With ωB97M-V//ωB97X-D3(BJ), we obtain for gaseous W(PF3)4 (name: tetrakis(trifluorophosphine)tungsten) a P 3p contribution to the orbital occupied by the extra electron at the optimized anion geometry of 30 %, a W 5d contribution to the orbital occupied by the extra electron at the optimized anion geometry of 24 %, a W 6s contribution to the orbital occupied by the extra electron at the optimized anion geometry of 20 %, a F 2p contribution to the orbital occupied by the extra electron at the optimized anion geometry of 6 %, a P 3s contribution to the orbital occupied by the extra electron at the optimized anion geometry of 6 % and a fraction of the excess-electron orbital not spanned by the occupied free-atom shells at the anion equilibrium geometry of 13 %.
Calculations on the 36 In atoms in amorphous In-Ga-Zn oxide (In:Ga:Zn = 2:1:1) (defect-free, quenched sample 8) with DFT (r2SCAN) (remark: not checked against measurements; a learned potential made the glass) yield a mean initial-state 1s binding energy of the 8 In atoms bound to 5 O minus that of all In atoms of 0.05 eV and a mean initial-state 1s binding energy of the 25 In atoms bound to 6 O minus that of all In atoms of -0.01 eV.